DFT results

Q: What does DFT (PBEsol) give for Cs₂SiCl₆ (space group Fm3̄m)?
A: The V/N is 29.0 Å3/atom.

Task: estimate the MACE-MPA-0 (machine-learned potential) result for Mo₂Ti₂ZrHfN₆ (space group Pm).
Answer: bulk modulus B_0 244 GPa

Task: estimate the DFT (PBEsol) result for Ga₂Li₂SiGe (space group P4̄m2).
Answer: density 4.081 g/cm3 and mean bond length at the Ge site for 4-fold coordination 2.574 Å

Q: What does DFT (PBE) give for the B3 aluminium arsenide(110) surface (10.1 Å thick film)?
A: The VBM depth below vacuum is 5.32 eV.
As measured, AlAs (F-43m) has an ionisation energy of 6 eV.

Task: estimate the PBE+D3(BJ) result for Al₄P₃As (space group R3m).
Answer: calculated largest spacing between adjacent energy levels near the Fermi level 1.318 eV and calculated HOMO-LUMO energy gap ΔE_HL 1.318 eV

Q: What does r²SCAN+D3(BJ) give for the CdSbS₂Br(010) surface (space group C2/m) (5.9 Å thick film) (remark: doubtful: it includes the strain energy of another functional's geometry)?
A: The specific surface energy is 0.66 J/m².

Task: estimate the DFT (PBE) result for TlAlPAs (space group Pm).
Answer: unit cell dimension a 6.831 Å, b-axis lattice constant 4.158 Å, length of lattice vector c 7.247 Å, density 5.441 g/cm3, mean NN distance 2.476 Å and lattice angle β of the conventional cell 90.03 degrees

Task: estimate the r²SCAN+rVV10 result for a two-dimensional structure of GeBiSbSe₄ (space group R3m) (1L).
Answer: calculated min. direct gap 0.505 eV

Task: estimate the PET-OMat-S (machine-learned potential) result for AlGa₂NAs₂ (space group Imm2).
Answer: V/N 18.7 Å3/atom

Task: estimate the DFT (PBEsol) result for the (110) surface of L10 NiFe (space group P4/mmm) (14.0 Å film).
Answer: mean NN distance 2.451 Å, height difference between the highest and lowest nuclei in the film 12.20 Å and minimum interatomic distance 2.425 Å

Task: estimate the DFT (PBE) result for an As_Ge center (site 6 of 7) in Ge₇Si₅ (space group P3m1) (3.57% As doping).
Answer: calculated HOMO-LUMO energy gap ΔE_HL 0.000 eV

Q: What does PBE+D3(BJ) give for a Sb_Se center (site 1 of 3) in SnHfSSe₃ (space group P3m1) (1/12 substitution) (remark: doubtful: the moment doesn't fit the electron count, so bands are partly filled on this k-mesh)?
A: The net spin magnetic moment per cell is 0.766 μ_B and the maximum site-projected spin moment is 0.129 μ_B.